We ran rev-vdW-DF2 on Te3As4 in R-3m (+3% uniaxial strain along [0001], other dimensions held) and found that its strain energy Es is 2.966 meV atom⁻¹ and its axial stress under uniaxial loading (tensile positive) is 1.154 GPa. When CoSnTa in P-62m, #189 is calculated with GGA-PBEsol, the E_f is -0.1 eV/atom.